GaSc₅Te₄ (space group No. 87), (110) face, t_film = 12.9 Å by HSE06 => density of states within about 0.2 eV of the Fermi level 0.426 states/eV per atom
CuPt₃Mn (space group No. 63), (001) face, t_film = 7.7 Å by HSE12s (remark: not the ground state) => density of states within about 0.2 eV of the Fermi level 0.327 states/eV per atom, spin polarisation near the Fermi level -0.19 %, largest spin moment on one atom 4.631 μB
Ga₂Cu₂ScY (space group No. 164) by r2SCAN+D3(BJ)-ATM => density of states within about 0.2 eV of the Fermi level 0.384 states/eV per atom
BiCoLa₃ (space group No. 140), (100) face, t_film = 14.9 Å by PBEsol => density of states within about 0.2 eV of the Fermi level 0.885 states/eV per atom
GaRhLa, (101̄0) slab, ≈12-Å-thick layer with the outermost La substituted by Zr, indices in the ordered crystal's lattice basis by HSE06 => density of states within about 0.2 eV of the Fermi level 0.485 states/eV per atom
Ta2NbC3 (space group P-3m1), (10-10) surface, 10.9 Å film by MS1 => density of states within about 0.2 eV of the Fermi level 0.368 states/eV per atom
GaTe (space group R-3m) by rVV10 => density of states within about 0.2 eV of the Fermi level 0.039 states/eV per atom
ScCa₂O₃, (001) slab, film thickness ~10 Å, {110}-oriented with respect to the parent cubic axes, Mg in place of the outermost Ca by HSE06 => density of states within about 0.2 eV of the Fermi level 0.211 states/eV per atom
V3Co7 (space group C2/m), (100) surface, 12.4 Å film by EV93 (remark: doubtful) => density of states within about 0.2 eV of the Fermi level 0.760 states/eV per atom, spin polarisation near the Fermi level -43.92 %, largest spin moment on one atom 1.453 μB
PdBa₂O₃ (space group No. 71) by LDA => density of states within about 0.2 eV of the Fermi level 0.184 states/eV per atom
LaAuIn, (001) film, about 12 Å thick (on the ordered crystal's own axes), with Sr for the outermost La by r²SCAN => density of states within about 0.2 eV of the Fermi level 0.681 states/eV per atom
ReW₂S₄Se₂ (space group No. 8), 2D sheet, 2 ML by r2SCAN+D3(BJ) => density of states within about 0.2 eV of the Fermi level 0.485 states/eV per atom
MgPtPdAl (space group F-43m), (110) surface, 17.4 Å film by HSE06 => density of states within about 0.2 eV of the Fermi level 0.320 states/eV per atom
BaGeAs (space group P-6m2), (11-20) surface, 4.6 Å film by PBEsol => density of states within about 0.2 eV of the Fermi level 0.458 states/eV per atom
Y6In2C (space group Fm-3m), (111) surface, 5.6 Å film by optB88-vdW => density of states within about 0.2 eV of the Fermi level 1.382 states/eV per atom
YBa₂S₃ (space group No. 164) by PBEsol => density of states within about 0.2 eV of the Fermi level 0.290 states/eV per atom, shear modulus (Hill average) 35.07 GPa, Young's modulus (Hill average) 88.45 GPa, elastic constant C11 100.4 GPa, elastic constant C12 30.98 GPa, elastic constant C13 47.55 GPa